Calculated properties

transition-state theory on HSE06-D3(BJ)//r2SCAN+rVV10 predicts that the reaction PhPO3H2 → C6H6O3P* + H* (by O-H scission; PhPO3H2 = phenylphosphonic acid) on a-HfO2 slab with 6.7 surface OH per nm² (1.19 nm² supercell, gas pressure 10 Pa) (remark: r2SCAN+rVV10 missed its lab check on sticking probabilities; no saddle was found; one patch of a glass that a learned potential made) has a log10 of the forward rate per site in s⁻¹, ignoring the reverse reaction (250 °C) of 4.3. DFT-HSE06 predicts that an O atom (bonded to 1 Si at 1.65 Å and 2 Al at 1.89 to 1.93 Å; 0.8 Å into the amorphous SiO2 from the interface) in a stack of Al2O3 on SiO2 (both amorphous) (remark: one small model of the interface) has an intrinsic-atomic-orbital (IAO) charge of O (ground state) of -0.89 e. PBEsol (partly with r2SCAN force constants) + T-matrix and Boltzmann transport predicts that N at the O position in magnesium monoxide (charge-neutral paramagnetic centers with 1 unpaired electron, N_def = 1×10^20 cm^-3) (remark: the same calculation in r2SCAN missed its lab check; leaves out scattering by the defect's spin or reorientation; the change in the bonds probably reaches beyond the atoms calculated; sensitive to a small gap between the defect's levels) has a lattice thermal conductivity at 300 K (free paths limited by boundaries to 20 nm) of 18.1 W/(m K), a lattice thermal conductivity at 300 K (free paths limited by boundaries to 100 nm) of 28.6 W/(m K) and a lattice thermal conductivity at 300 K (free paths limited by boundaries to 1000 nm) of 37.7 W/(m K). scalar-relativistic r2SCAN gives a free pair of neutral antimony and gold atoms (lowest state identified, spin-unrestricted SCF) a net number of unpaired spins (0.4 Å apart) of 2, a net number of unpaired spins (0.45 Å apart) of 0.00, a net number of unpaired spins (0.5 Å apart) of 0.00, a net number of unpaired spins (0.6 Å apart) of 2, a net number of unpaired spins (0.7 Å apart) of 0.00 and a net number of unpaired spins (0.8 Å apart) of 0.00. transition-state theory on optB88-vdW//r2SCAN+rVV10 gives the reaction pyridine → C5H5N(H)* (in which the surface's O-H bond parts, with what it took from the surface in brackets) on a-TiO2 slab with 4.1 surface OH per nm² (1.46 nm² supercell, gas pressure 10 Pa) (remark: r2SCAN+rVV10 missed its lab check on sticking probabilities; no saddle was found; one patch of a glass that a learned potential made; the product can fall back, so it assumes a further step that takes 1 s) a log10 of the net rate per site in s⁻¹, ignoring competing reactions (150 °C) of 4.3, a log10 of the net rate per site in s⁻¹, ignoring competing reactions (250 °C) of 1.5, a log10 of the net rate per site in s⁻¹, ignoring competing reactions (350 °C) of -0.8 and a log10 of the net rate per site in s⁻¹, ignoring competing reactions (450 °C) of -2.4. DFT-HSE06 predicts that wurtzite AlN with Zn on 12.5% of the cation sites and Mo on 4.17% of the cation sites (stress-free, one quasi-random Al40Zn6Mo2N48 cell) has a static permittivity perpendicular to c (at fixed strain) of 9.08 and a static permittivity along c (at fixed strain) of 11.48. r2SCAN-D4//ωB97X-D3(BJ) predicts that gaseous SnCp2 (name: bis(cyclopentadienyl)tin) (remark: not checked against measurements) has a vertical ionization energy of 7.52 eV, an adiabatic ionization energy (the cation is rearranged) of 7.22 eV, an adiabatic electron affinity (the anion is rearranged) of 0.47 eV and an anion vertical detachment energy (the anion is rearranged) of 1.50 eV. HISS gives interstitial O in amorphous In-Ga-Zn-O with an In:Ga:Zn atomic ratio of 1:1:2 (site hosting a peroxide anion at net defect charge 0, cation–O distances 1.89 and 1.97 Å (both Ga) for one atom, 2.10 Å (Zn) and 2.14 Å (In) for the other) (remark: a learned potential made the glass; not checked against measurements, and a related check on crystals missed; a single hole may be bound too weakly; one site in one model) a transition level below conduction band (0/-1) of 1.12 eV and a transition level above valence band (0/-1) of 2.34 eV. harmonic transition-state theory on rev-vdW-DF2 gives the splitting of Al(C2H5)3Cl* into Al(C2H5)2Cl* and C2H5* on the Al3Ti(110) surface with aluminum as the outermost layer (remark: this method missed its lab check on barriers; an earlier saddle may be higher; only an estimate, as no saddle converged; further bonds break past the saddle) a log10 of the forward rate constant in s⁻¹ (200 °C) of 9.8, a log10 of the forward rate constant in s⁻¹ (300 °C) of 10.3, a log10 of the forward rate constant in s⁻¹ (400 °C) of 10.7 and a log10 of the backward rate constant in s⁻¹ (300 °C, per site at unit coverages) of 7.2. rev-vdW-DF2 predicts that Al(CH3)2Cl2* → Al(CH3)2Cl* + Cl* on the Al-terminated RuAl(100) surface has a Al-Cl distance in the transition state (breaking bond) of 3.49 Å, a magnitude of the transition state's imaginary frequency (rigid slab) of 31 cm-1, a net Bader charge on the adsorbate in the transition state of -1.19 e and a zero-point correction to the forward barrier of -0.01 eV. RPBE//r2SCAN+rVV10 predicts that the etch step *Mo + *OH + HF(g) → *Mo-F + H2O(g) (HF turning OH into H2O; once the site has reacted with 1 HF) on Mo(110), with half a layer of O in threefold hollows (2×1) (1.12 nm² cell) (remark: not checked against measurements; a lower path may exist) has an activation barrier (from the adsorbed state) of 0.46 eV, a transition-state energy (relative to the separated reactants) of 0.20 eV and a reverse barrier (from the adsorbed products) of 0.01 eV. LDA on r2SCAN+rVV10 geometries gives the (Mn_Ti–V_O) defect associate at the 180° domain wall lying in the (100) plane of tetragonal PbTiO3 (SrTiO3 epitaxial constraint on a and b, wall area per complex 65 Å², charge state 0, constituents at (0.5, 0.5, 0.5) and (0.5, 0, 0.5) in the nonpolar reference structure, wall forced to stay flat as it advances) (remark: not checked against measurements; may not be converged with the cell's length) a barrier for the wall to step through the defect (easier direction) of 0.137 eV, a barrier for the wall to step through the defect (harder direction) of 0.138 eV, a highest overall climb for the wall to pass the defect (easier direction) of 0.840 eV, a highest overall climb for the wall to pass the defect (harder direction) of 0.842 eV and a barrier for the same area of wall without the defect of 0.360 eV. HSE06 on r2SCAN geometries predicts that a Ga atom (neighbours O at 1.80, 1.86 and 1.89 Å; H at 1.62 Å; nearest metal Ga at 2.83 Å; 1.62 Å from the defect) at an O vacancy holding one H (charge -1; as H on metal; the missing O was bonded to 1 In and 2 Ga; nearest metals Ga at 1.9 Å, Ga at 2.0 Å, In at 2.2 Å, In at 3.1 Å and Ga at 3.2 Å) in amorphous indium-gallium oxide (1:1 In:Ga) (remark: such values missed their lab check; a learned potential made the glass; it may ionize in a larger cell; metals trap two of the electrons, and in HSE06 such forms are almost never as stable as charge +1) has a quadrupole coupling C_Q of ⁷¹Ga of -21.4 MHz and a field-gradient asymmetry η of 0.67. r2SCAN+rVV10 predicts that an MFM capacitor at 0 V (ferroelectric: tetragonal P4mm PbTiO3 (001), both electrodes: V (001)) (16 cation planes thick, ending in TiO2 below and PbO above, bcc V strained to fit the film, abrupt single-domain model, polarized toward the top interface) (remark: not checked against measurements) has a mean out-of-plane polar cation-anion offset in the bulk of 0.41 Å. DFT-r2SCAN gives Cr on Ta's site at the top of the slip by 1/2[1-11] on (110) in Ta (space group Im-3m) a magnetic moment of Cr (on the site nearest the fault plane) of 2.41 μB and a magnetic moment of Cr (far from the fault) of 2.48 μB. transition-state theory on r2SCAN+rVV10 predicts that MoOF4 adsorbed on a full inhibitor layer of acetic acid (bound by AcOH + OH* → C2H3O2* + H2O; 5.4 per nm²) on a-Al2O3 slab with 7.2 surface OH per nm² (surface cell area 1.11 nm²) (remark: not checked against measurements; one patch of a glass that a learned potential made; the reference layer relaxed to a lower form; the slab has a lower form; with estimated vibrations) has a log10 of the prefactor of molecular desorption in s⁻¹ (400 °C) of 18.0. r2SCAN+rVV10//rev-vdW-DF2 gives the Nb(N(CH3)2)3 surface species on the Si-terminated (10-12) face of NbSi2 (remark: the same calculation in rev-vdW-DF2 missed its lab check) a formation energy (against Nb(s), CH4(g), NH3(g) and H2(g)) of 2.83 eV. LAK on r2SCAN geometries gives an O atom (bonded to 2 In and 2 Zn; 3.07 Å from the defect) at interstitial H (charge -1; as H on metal; nearest metals In at 1.8 Å, In at 2.2 Å, Zn at 2.4 Å, In at 2.5 Å and In at 3.1 Å) in a-InGaZnO (In:Ga:Zn = 4:2:3) (remark: such values missed their lab check; a learned potential made the glass; usually not the lowest form at this charge) a quadrupole coupling C_Q of ¹⁷O of 2.97 MHz. r2SCAN+rVV10//rev-vdW-DF2 predicts that SiOC(CH3)(CHC(CH3)(O)) adsorbed on Ru/Si-terminated CsCl-type RuSi(110) (remark: the same calculation in rev-vdW-DF2 missed its lab check) has a formation energy (against CH4(g), H2O(g), SiH4(g) and H2(g)) of 4.63 eV. LC-ωPBE-D3(BJ)/SMD//B3LYP-D4 predicts that the cleavage of the Ge–O bond by HBr in water for the Ge(OH)3-OGe(OH)3 cluster model of GeO2 (associative route in 1 M pre-associated etchant with 3 extra explicit solvent waters) (remark: this method missed its lab check; the change with temperature is unreliable) has a log10 of the Eyring rate per bond in s⁻¹ (80 °C, 1 mol/L of preassociated etchant) of 4.7. DFT-PBEsol gives Pd3In (space group Pm-3m, No. 221) a lattice constant a of 3.970 Å. ωB97M-V//ωB97X-D3(BJ) predicts that gaseous Ti(OH)3 (name: trihydroxotitanium) (remark: not checked against measurements) has a vertical ionization energy of 7.77 eV, an adiabatic ionization energy of 7.46 eV, an adiabatic electron affinity of 0.18 eV and an anion vertical detachment energy of 0.93 eV. transition-state theory on r2SCAN+rVV10 predicts that the reaction Si2H6(g) → SiH3* + SiH3* (dissociative adsorption; SiH3 goes to the P atom and SiH3 to the In atom) at the two atoms of one dimer (bare In and bare P) on clean InP(001)-2×4 with mixed dimers (2.77 nm² cell) (remark: this method missed its lab check on barriers) has a log10 of the rate of crossing the barrier in s⁻¹ (from the gas at 1 Torr, per free site, 400 °C) of -3.0, a log10 of the rate of crossing the barrier in s⁻¹ (from the gas at 1 Torr, per free site, 550 °C) of -2.0, a log10 of the rate of crossing the barrier in s⁻¹ (from the gas at 1 Torr, per free site, 700 °C) of -1.4, a log10 of the rate constant of crossing the barrier in s⁻¹ (from the adsorbed state, 400 °C) of 5.3, a log10 of the rate constant of crossing the barrier in s⁻¹ (from the adsorbed state, 550 °C) of 6.5 and a log10 of the rate constant of crossing the barrier in s⁻¹ (from the adsorbed state, 700 °C) of 7.4. r2SCAN+rVV10 gives initially unpassivated copper (111) surface with nitrogen adsorbed to an areal density of 13.7 atoms/nm² (0.66 nm² supercell) (remark: a rebuilt layer, which a real surface needn't reach; from a provisional projection) a mean ICOHP of the intact back bonds to Cu before the modification (lifted surface Cu bonded to 2 N of the added atoms) of -0.85 eV and a mean ICOHP of the intact back bonds to Cu after the modification (lifted surface Cu bonded to 2 N of the added atoms) of -0.44 eV.